Calculated properties

[r²SCAN+D3(BJ)-ATM] gallium orthovanadate (Cmcm): ε_s = 10.3
[r2SCAN meta-GGA] KInO2 (R-3m): ε_s = 9.7
[DFT (PBEsol)] YCuSnSe2S (Cc), +2.4% biaxial strain in the (100) plane (remark: doubtful): ε_s = 36.2
[r2SCAN meta-GGA] KGeO6I (P312): ε_s = 6.9
[DFT (PBEsol)] Tl2SnMg2Te4 (C2/m) (remark: doubtful): ε_s = 47.0
[DFT (PBEsol)] Cs3RbAg2P2 (Pm) (remark: doubtful): ε_s = 13.1
[DFT (PBEsol)] Li3Zr3PdPt2Ga3 (Imm2) (remark: doubtful): ε_s = 25.6
[DFT (PBEsol)] cotunnite HfO2 (Pnma), -3% uniaxial strain along [010], other dimensions held: ε_s = 22.6; vs measured: unstrained HfO2 (phase not stated): static permittivity = 25 (bulk value)
[r2SCAN meta-GGA] Rb2YScSe4 (P2/m), +2.4% uniaxial strain along [001]: ε_s = 13.3
[DFT (PBEsol)] RaInO6I (P312): ε_s = 10.1
[DFT (PBEsol)] Rb3BrI2 (P-3m1): ε_s = 5.4
[r2SCAN meta-GGA] LaHfNbO6 (P-31c), +1% biaxial strain in the (0001) plane: ε_s = 31.2
[r2SCAN meta-GGA] Cu3VS3Se (R3m): ε_s = 7.4
[r2SCAN meta-GGA] Mg2NaAlTe4 (I-42m), on the lattice of Mg2AgAlTe4: ε_s = 7.0
[DFT (PBEsol)] SrLa2SnO6 (R3): ε_s = 18.0
[DFT (PBEsol)] LuTeH (P-6m2): ε_s = 16.8
[r²SCAN+D3(BJ)] Cd2Sc3InO8 (R-3m), -3.6% biaxial strain in the (0001) plane: ε_s = 12.5
[DFT (PBEsol)] PbBiO2F (P21/m): ε_s = 24.6
[DFT (PBEsol)] β-YPS, +2% biaxial strain in the (001) plane: ε_s = 9.5
[DFT (PBEsol)] ordered Cs1.5K0.5Te (P-4m2): ε_s = 6.6
[r2SCAN meta-GGA] LaLuNb2O8 (Cm), -1% biaxial strain in the (001) plane: ε_s = 39.5
[DFT (PBEsol)] K4BaSnSe2Te2 (Pm): ε_s = 10.0
[DFT (PBEsol)] Fr2NbSeCl5 (I4mm): ε_s = 7.3
[SG4] ordered BeSe0.5Te0.5 (P-4m2): ε_s = 8.4
[DFT (PBEsol)] Rb2TlTaSe4 (I-42m): ε_s = 11.5
[r2SCAN meta-GGA] MgTe (F-43m), +4.5% shear strain between [001] and [110]: ε_s = 7.3; vs measured: unstrained MgTe (β, wurtzite, P63mc): static permittivity = 6.1
[r2SCAN meta-GGA] ordered Ga0.8Al0.2P0.6As0.4 (R3m), -1.5% biaxial strain in the (10-10) plane: ε_s = 11.4
[DFT (PBEsol)] BeCdSe2 (Cm), at 1.5 GPa: ε_s = 9.9
[DFT (PBEsol)] CuGaCl4 (I-4), -1% biaxial strain in the (001) plane: ε_s = 5.1
[r²SCAN+D3(BJ)-ATM] powellite (calcium molybdenum oxide): ε_s = 10.8; vs measured: static permittivity = 10.8 (ceramic, microwave frequency)
[DFT (PBEsol)] Ba4BiSb3O10 (P1): ε_s = 27.8
[r2SCAN meta-GGA] RbKCaH4 (I4mm): ε_s = 10.8